Calculated properties

a free-standing (101) film of 8 cation layers cut from tetragonal (P42/nmc) HfO2, indexed on a 3.6 × 3.6 × 5.2 Å cell, with 4 × (O replaced by 2 F) on each face per 45 Å² cell by r²SCAN+rVV10 (remark: not checked against measurements; it may have no barrier to the lower form; only metastable) → surface stress along the cell's 7.13 Å edge (positive if tensile) -0.23 N/m, surface stress perpendicular to the cell's 7.13 Å edge (positive if tensile) -0.88 N/m